DFT results

With r²SCAN, we obtain for BaS7 [C2] a density of 2.60 g/cm³, an energy above competing phases of 36 meV/atom and a cohesive energy of 3.44 eV/atom. With r²SCAN, we obtain for Rh2S [Fm-3m] a root-mean-square Fermi velocity of 2.52 10⁵ m/s, a plasma frequency along a of 3.25 eV, a plasma frequency along b of 3.25 eV and a plasma frequency along c of 3.25 eV. With r²SCAN, we obtain for the silver(I,III) oxide(110) surface [P2/c] a work function of 4.87 eV. With r²SCAN, we obtain for As6Rh7Sc4 [Im-3m] a density of 8.31 g/cm³, an energy above competing phases of -21 meV/atom, a cohesive energy of 5.24 eV/atom and a states at Fermi level of 0.40 per eV per atom.